{"formula": "antiferrodistortive SrTiO₃", "case": "(Mg(Ti)–F(O)) defect complex, charge 0, spin 1/2, on the O site with 4 Sr and 2 Ti at a mean 2.49 Å, about C1 symmetry, nucleus: F with 1 Mg at 2.02 Å, 1 Ti at 2.13 Å and 2 Sr at 2.63 Å, part of the defect, 2.84 Å from the atom with the most spin", "xc": "r²SCAN on HSE06 geometries", "remark": "this charge is never the stable one; some of the distortion may be the host's own; in a test radical the isotropic part was over 25% off the all-electron value", "isotropic ¹⁹F hyperfine coupling constant [MHz]": -7.50, "¹⁹F dipolar hyperfine coupling T (A∥ = A_iso + 2T) [MHz]": 1.13}
{"formula": "monoclinic HfO₂", "sg": "#14", "case": "(F(O)–Ca(Hf)) defect complex, charge 0, spin 1/2, on the O site with 3 Hf at a mean 2.08 Å, about C1 symmetry, nucleus: F with 2 Hf at 2.09 to 2.22 Å and 1 Ca at 2.23 Å, part of the defect, 2.94 Å from the atom with the most spin", "xc": "DD-PBE0 on HSE06 geometries", "remark": "this charge is never the stable one", "isotropic ¹⁹F hyperfine coupling constant [MHz]": -0.09, "¹⁹F dipolar hyperfine coupling T (A∥ = A_iso + 2T) [MHz]": 3.08, "spin-up minus spin-down electron count in the atom's Voronoi cell [electrons]": 0.001}
{"formula": "rock-salt MgO", "case": "(Ti(Mg)–F(O)) defect complex, charge 0, spin 3/2, about Cs symmetry, nucleus: F with 3 Mg at 2.00 to 2.04 Å and 1 Ti at 2.28 Å, part of the defect, 2.28 Å from the atom with the most spin", "xc": "DD-PBE0 on HSE06 geometries", "isotropic ¹⁹F hyperfine coupling constant [MHz]": 203, "¹⁹F dipolar hyperfine coupling T (A∥ = A_iso + 2T) [MHz]": -12.6, "spin-up minus spin-down electron count in the atom's Voronoi cell [electrons]": 0.117}
{"formula": "monoclinic ZrO2", "sg": "P21/c", "case": "Ge on Zr's site next to interstitial F, charge 0, spin 1/2, about C1 symmetry, nucleus: F with 3 Zr at 2.15 to 2.64 Å and 3 O at 2.40 to 2.46 Å, part of the defect, 2.4 Å from the atom with the most spin", "xc": "r²SCAN on HSE06 geometries", "remark": "a lower, rearranged state exists; in a test radical the isotropic part was over 25% off the all-electron value", "isotropic ¹⁹F hyperfine coupling constant [MHz]": -7.20, "¹⁹F dipolar hyperfine coupling T (A∥ = A_iso + 2T) [MHz]": -2.95}
{"formula": "HfSiO₄", "sg": "#141", "case": "(Si(Hf)–F(O)) defect complex, charge +2, spin 1/2, about C1 symmetry, nucleus: F with 1 Si at 1.64 Å and 1 Hf at 2.47 Å, part of the defect, 2.82 Å from the atom with the most spin", "xc": "PBEsol on HSE06 geometries", "remark": "in a test radical the isotropic part was over 25% off the all-electron value", "isotropic ¹⁹F hyperfine coupling constant [MHz]": -7.88, "¹⁹F dipolar hyperfine coupling T (A∥ = A_iso + 2T) [MHz]": 1.69}
{"formula": "4H-SiC", "sg": "#186", "case": "(F(C)–Be(Si)) defect complex, 4H polytype, charge 0, spin 1/2, on the hexagonal site of Si and the quasi-cubic site of C, about C1 symmetry, nucleus: F with 2 Si at 1.85 Å, part of the defect, 2.58 Å from the atom with the most spin", "xc": "PBEsol on HSE06 geometries", "remark": "this charge is never the stable one; in a test radical the isotropic part was over 25% off the all-electron value", "isotropic ¹⁹F hyperfine coupling constant [MHz]": 1504, "¹⁹F dipolar hyperfine coupling T (A∥ = A_iso + 2T) [MHz]": 49.9}
{"formula": "wurtzite GaN", "sg": "#186", "case": "(Mn(Ga)–F(N)) defect complex, charge +2, spin 2, about Cs symmetry, nucleus: F with 3 Ga at 2.17 to 2.22 Å and 1 Mn at 2.29 Å, part of the defect, 2.29 Å from the atom with the most spin", "xc": "PBEsol on HSE06 geometries", "remark": "in a test radical the isotropic part was over 25% off the all-electron value", "isotropic ¹⁹F hyperfine coupling constant [MHz]": 87.1, "¹⁹F dipolar hyperfine coupling T (A∥ = A_iso + 2T) [MHz]": 14.2}
{"formula": "HfZrO4", "sg": "Pc", "case": "F on O's site next to Mg on Hf's site, polar orthorhombic phase, Hf and Zr in alternate (001) planes, charge 0, spin 1/2, on the O site with 1 Hf and 2 Zr at a mean 2.11 Å, about C1 symmetry, nucleus: F with 2 Zr at 2.11 to 2.25 Å and 1 Mg at 2.28 Å, part of the defect, 3.03 Å from the atom with the most spin", "xc": "DFT-HSE06", "remark": "this charge is never the stable one; in a test radical the isotropic part was over 25% off the all-electron value", "isotropic ¹⁹F hyperfine coupling constant [MHz]": -1.03, "¹⁹F dipolar hyperfine coupling T (A∥ = A_iso + 2T) [MHz]": 4.29}